| compound | symmetry | case | theory | remark | Li–Se separation averaged over 3 neighbours of the defect's lithium atom (64-site supercell, single-k-point sampling) [Å] |
|---|---|---|---|---|---|
| zinc-blende ZnSe | F-43m | Li on Zn's site next to a vacancy of Se, charge +1, C3v symmetry | HSE06 at r²SCAN's lattice | the structure may be metastable in r2SCAN | 2.415 |